Calculated properties

* SrMgGa<sub>3</sub> [I-4m2]: DFT (r2SCAN) mean Bader charge (Sr) 1.35 e, mean Bader charge (Mg) 1.47 e, mean Bader charge (Ga) -0.94 e
* Li<sub>4</sub>Ce<sub>3</sub>YSe<sub>8</sub> [R-3m]: DFT (r2SCAN) mean Bader charge (Li) 0.91 e, mean Bader charge (Ce) 1.79 e, mean Bader charge (Y) 1.97 e, mean Bader charge (Se) -1.37 e